When a slab model of the tetragonal Hf0.5Zr0.5O2 (110) surface (P42/nmc, free-standing, 6 cation layers) (cations ordered in alternating Hf and Zr planes, 3 H2O added to each face of the 26 Å² surface cell, Miller indices for a 3.6 × 3.6 × 5.2 Å cell) is calculated with HSE06 on r2SCAN+rVV10 geometries (remark: not checked against measurements; some molecules are loosely bound and turn easily; sensitive to the arrangement of H), the magnitude of the vacuum-level step across the film is 0.32 eV and the ionization potential change ΔI compared with the bare slab (bulk valence band top to vacuum level, both faces averaged) is -1.97 eV.
We ran rev-vdW-DF2//r2SCAN+rVV10 on the removal of one surface atom as AlF3(g) on F-bearing a-Al2O3 + 0.9 HF(ads)/nm² in a rearranged geometry (surface area of 1.11 nm² per cell) (remark: not checked against measurements; a rebuilt layer, which a real surface needn't reach; an upper bound; one patch of a glass that a learned potential made) and found that its minimum removal energy over the sites sampled, any ligands coming from the surface is 3.83 eV.
We ran HSE06 on r2SCAN+rVV10 geometries on titanium-doped Hf0.5Zr0.5O2 in the polar Pca2_1 phase, Ti on 6.25% of cation sites ((111) film, -3% biaxial strain, one Hf15Zr15Ti2O64 SQS) (remark: not checked against measurements) and found that its calculated VBM–CBM gap (counting any defect levels) is 4.8 eV.
We ran r2SCAN with semicore states on an In atom (bonded to 6 O at 2.13 to 2.36 Å) in a-InGaZnO4 cooled at a rate of 3 × 10¹² K/s (undefected host, quenched structure no. 4) (remark: such values missed their lab check, which had only other elements; a learned potential made the glass) and found that its ¹¹⁵In C_Q is 268 MHz.